Calculated properties

* alpha-aluminum(III) oxide (space group R-3c), (Mg_Al + C_O) complex, charge 0, spin 1/2, about C1 symmetry, nucleus: O with 3 Al at 1.82 to 2.06 Å and 1 Mg at 2.05 Å, 2.54 Å from the atom with the most spin: r2SCAN on HSE06 geometries oxygen-17 quadrupole coupling constant (QCC) 2.26 MHz, integrated spin magnetization in the atom's Voronoi volume 0.059 electrons
* monoclinic hafnium(IV) oxide, (Ta_Hf + In_Hf) complex, charge -1, spin 1/2, about C1 symmetry, nucleus: O with 1 Ta at 2.02 Å and 2 Hf at 2.07 to 2.12 Å, 2.02 Å from the atom with the most spin: r2SCAN on HSE06 geometries oxygen-17 quadrupole coupling constant (QCC) -1.41 MHz, integrated spin magnetization in the atom's Voronoi volume 0.028 electrons
* m-zirconium(IV) oxide, (Nb_Zr + Mg_Zr) complex, charge -2, spin 1/2, about C1 symmetry, nucleus: O with 1 Nb at 2.01 Å and 2 Zr at 2.09 to 2.14 Å, 2.01 Å from the atom with the most spin: PBEsol on HSE06 geometries (remark: the sign means little, as η is near 1) oxygen-17 quadrupole coupling constant (QCC) -1.26 MHz